Calculated properties

formula	space group	theory	result
PtHf₆Se₂	P6̄2m	PBEsol	c33 203.6 GPa; c44 69.95 GPa; Poisson's ratio from the Hill-averaged bulk and shear moduli 0.316; polycrystalline P-wave velocity 4.023 km/s; polycrystalline transverse sound velocity 2.089 km/s; θ_D from elastic constants 260.8 K
PdCs₂TeO₆	P3̄m1	PBEsol	c33 232.1 GPa; c44 2.78 GPa; Poisson's ratio from the Hill-averaged bulk and shear moduli 0.329
AuAg4	I4/mmm	PBEsol	c33 155.1 GPa; c44 50.73 GPa; Poisson's ratio from the Hill-averaged bulk and shear moduli 0.379; polycrystalline P-wave velocity 3.745 km/s; polycrystalline transverse sound velocity 1.653 km/s; θ_D from elastic constants 217.3 K
NiCaO₃	R3̄c	PBEsol	c33 256.0 GPa; c44 15.59 GPa; Poisson's ratio from the Hill-averaged bulk and shear moduli 0.423; polycrystalline P-wave velocity 6.652 km/s; polycrystalline transverse sound velocity 2.426 km/s; θ_D from elastic constants 380.9 K
Sn₂Pd₆Sc	P6̄2m	PBEsol	c33 166.0 GPa; c44 43.02 GPa; Poisson's ratio from the Hill-averaged bulk and shear moduli 0.362; polycrystalline P-wave velocity 4.514 km/s; polycrystalline transverse sound velocity 2.101 km/s; θ_D from elastic constants 277.3 K
TiNbCAs	P-6m2	PBEsol	c33 351.2 GPa; c44 186.0 GPa; Poisson's ratio from the Hill-averaged bulk and shear moduli 0.242; polycrystalline P-wave velocity 7.304 km/s; polycrystalline transverse sound velocity 4.259 km/s; θ_D from elastic constants 591.5 K
Rh₂Mg₂Sr	I4/mmm	PBEsol	c33 114.4 GPa; c44 29.43 GPa; Poisson's ratio from the Hill-averaged bulk and shear moduli 0.324
AlCo₃Hf₂	P6₃/mmc	PBEsol	c33 326.8 GPa; c44 41.49 GPa; Poisson's ratio from the Hill-averaged bulk and shear moduli 0.318; polycrystalline P-wave velocity 5.062 km/s; polycrystalline transverse sound velocity 2.617 km/s; θ_D from elastic constants 364.8 K
Al₃NiMg₂	P6₃/mmc	HSE06	c33 186.6 GPa; c44 47.62 GPa; Poisson's ratio from the Hill-averaged bulk and shear moduli 0.257
KHI₂	I4/mcm	AM05	c33 10.74 GPa; c44 2.58 GPa; Poisson's ratio from the Hill-averaged bulk and shear moduli 0.276; polycrystalline P-wave velocity 1.983 km/s; polycrystalline transverse sound velocity 1.102 km/s; θ_D from elastic constants 110.2 K
Zn₆Pt₃Sr₂	P6̄2m	PBEsol	c33 86.91 GPa; c44 22.96 GPa; Poisson's ratio from the Hill-averaged bulk and shear moduli 0.346; polycrystalline P-wave velocity 3.393 km/s; polycrystalline transverse sound velocity 1.647 km/s; θ_D from elastic constants 205.9 K
Tl₂YRbI₆	R3	PBEsol	c33 11.50 GPa; c44 4.29 GPa; Γ-point frequency of the computational cell's topmost phonon branch 154.5 cm⁻¹; Poisson's ratio from the Hill-averaged bulk and shear moduli 0.404; polycrystalline P-wave velocity 1.771 km/s; polycrystalline transverse sound velocity 0.711 km/s
Al₅RhZr	P4/mmm	PBEsol	c33 241.5 GPa; c44 74.07 GPa; Poisson's ratio from the Hill-averaged bulk and shear moduli 0.241
Y₃Se₂	R3̄c	PBEsol	c33 106.9 GPa; c44 20.55 GPa; Poisson's ratio from the Hill-averaged bulk and shear moduli 0.371; polycrystalline P-wave velocity 4.276 km/s; polycrystalline transverse sound velocity 1.935 km/s; θ_D from elastic constants 218.4 K
TaHfSi₂C₄	P3m1	PBEsol	c33 374.7 GPa; c44 23.75 GPa; Poisson's ratio from the Hill-averaged bulk and shear moduli 0.359; polycrystalline P-wave velocity 5.949 km/s; polycrystalline transverse sound velocity 2.787 km/s; θ_D from elastic constants 402.3 K
Ti5Ga2N3	R-3m	PBEsol	c33 319.5 GPa; c44 135.8 GPa; Poisson's ratio from the Hill-averaged bulk and shear moduli 0.225